We ran rVV10 on O1-NiO2 (P-3m1) (+1.2% shear strain between [1-100] and [0001]) (remark: doubtful: it relaxed to a cell whose proportions differ from the given one's by over 8%; without LO-TO splitting) and found that its highest phonon wavenumber at q = 0 (without LO–TO splitting) is 617 cm^-1.
We ran r2SCAN+rVV10 on monoclinic Sn2TeSe6 (C2/m) (remark: without LO-TO splitting) and found that its highest phonon wavenumber at q = 0 (without LO–TO splitting) is 246 cm^-1.